GeS2 (I-42d, tetragonal) by phonons at Γ and the response to a field (r²SCAN) → static dielectric constant used in AMSET 8.0, effective polar-optical-phonon (POP) energy 33 meV